DFT results

C40 CrSi2 in P6222 / r2SCAN / formation energy from the elements: -0.25 eV per atom [lab value: formation enthalpy -19.14 kcal/mol (298 K)]